Calculated properties

- clean monoclinic HfO₂(-111) slab, surface Hf atom (bonded to 6 O, and to O of the adsorbate; 1.4 Å below the adsorbate-free surface's top heavy atom) beside intact adsorbed MoO2Cl2, coverage 0.76 per nm²: r²SCAN ΔSCF on r²SCAN+rVV10 geometries (remark: its lab check passed, but had no case like this; less sure for a transition metal in a compound) Hf 4f7/2 chemical shift referenced to the substrate's own Hf 4f7/2 line -0.05 eV, initial-state contribution to the Hf 4f7/2 core-level shift relative to the substrate peak -0.10 eV, Hf 4f7/2 final-state shift vs. the substrate line 0.05 eV